DFT results

Task: estimate the r2SCAN result for Sr2Ag2PAs (P-6m2).
Answer: theoretical density 5.699 g/cm3, mean nearest-neighbor separation 2.823 Å, unit-cell parameter a 4.474 Å, cell length c 8.349 Å and average nearest-neighbor distance at the 3-coordinate Ag site 2.583 Å